First-principles data

crystal & case & method & workfunction [eV] \\
\hline
Ga6YCa2 & (10-10)-oriented slab, about 13 Å thick ({11-20} on the underlying hexagonal axes), with Cd for the outermost Ca & DFT (LDA) & 4.75 \\